Calculations on NaLiTa2O6 [R3, no. 146] with SevenNet-l3i5 (machine-learned potential) yield an elastic constant C44 of 58.27 GPa, a Poisson's ratio (Hill average) of 0.241, a longitudinal speed of sound in a polycrystal of 5.250 km/s, a transverse speed of sound in a polycrystal of 3.068 km/s and an elastic Debye temperature of 446.2 K.

Calculations on TiSiC2 [P3m1, no. 156] with PET-OMAD-S (machine-learned potential) yield an elastic constant C44 of 49.34 GPa, a Poisson's ratio (Hill average) of 0.309, a longitudinal speed of sound in a polycrystal of 8.987 km/s, a transverse speed of sound in a polycrystal of 4.727 km/s and an elastic Debye temperature of 695.2 K.

Calculations on IrCoAl2 [Fm-3m, no. 225] with GGA-PBE yield an elastic constant C44 of 123.4 GPa, a Drude plasma energy (mean over directions) of 4.239 eV, a resistivity times mean free path, ρλ (mean over directions) of 16.32 10⁻¹⁶ Ω m², a Poisson's ratio (Hill average) of 0.302, a longitudinal speed of sound in a polycrystal of 5.736 km/s and a transverse speed of sound in a polycrystal of 3.052 km/s.

Calculations on TiZr2VN4 [P4mm, no. 99] with MACE-MPA-0 (machine-learned potential) yield an elastic constant C44 of 84.16 GPa.